Q: What does HSE06 ΔSCF on r2SCAN+rVV10 geometries give for an F atom (bonded to In of the surface; accepting 2 H bonds from O) of reacted HF (split into F (on In) and H (on O)) on OH-terminated bixbyite In<sub>2</sub>O<sub>3</sub>(111) with a bridging OH density of 3.4 nm⁻² (coverage = 0.56/nm2) (remark: its lab check passed, but had no case like this; other products may be lower)?
A: The F 1s core-level binding energy (CLBE, from the surface's pre-adsorption vacuum level, aligned to one measured peak) is 687.71 eV.